| Compound | Symmetry | Theory | Result |
|---|---|---|---|
| rubidium iron oxide RbFeO2 | I-42d | r2SCAN | mass density 4.29 g/cm³; signed distance to the hull of all other phases (positive above) 5 meV/atom; E_coh per atom 4.56 eV per atom |
| cobalt nickel nitride Co3Ni3N2 | P321 | PBEsol | mass density 8.49 g/cm³; density of states at the Fermi energy 0.98 per eV per atom |
| CsOH·4H2O | P1 | PBE | mass density 1.99 g/cm³; signed distance to the hull of all other phases (positive above) 26 meV/atom; E_coh per atom 3.55 eV per atom |
| EuGeSi | I41md | r2SCAN | mass density 6.31 g/cm³; E_coh per atom 4.14 eV per atom; density of states at the Fermi energy 0.403 per eV per atom |
| Mn4NF5 | P-1 | r²SCAN+U | mass density 4.10 g/cm³; signed distance to the hull of all other phases (positive above) 129 meV/atom |
| cesium chromium hydride CsCrH3 | P3121 | r2SCAN | mass density 3.92 g/cm³; signed distance to the hull of all other phases (positive above) 154 meV/atom; E_coh per atom 2.27 eV per atom |
| TcO(SeO3)·H2O | P21 | r2SCAN | mass density 4.13 g/cm³; signed distance to the hull of all other phases (positive above) 77 meV/atom; E_coh per atom 4.16 eV per atom |
| Na2RaSiO4 | P21/m | r2SCAN | mass density 4.99 g/cm³; signed distance to the hull of all other phases (positive above) 47 meV/atom; E_coh per atom 5.07 eV per atom |
| sodium barium osmium oxide Na3Ba2Os2O12 | Pmm2 | r2SCAN | mass density 5.39 g/cm³; E_coh per atom 4.71 eV per atom; density of states at the Fermi energy 0.696 per eV per atom |
| scandium technetium oxide Sc2TcO5 | P1 | r2SCAN | mass density 4.69 g/cm³; signed distance to the hull of all other phases (positive above) 59 meV/atom; E_coh per atom 6.54 eV per atom |
| BaCo2OS2 | Pmmn | r2SCAN | mass density 4.57 g/cm³; E_coh per atom 4.76 eV per atom |
| rubidium copper bromide RbCu3Br4 | P2 | r²SCAN+rVV10 | mass density 4.54 g/cm³; signed distance to the hull of all other phases (positive above) 32 meV/atom; E_coh per atom 3.13 eV per atom |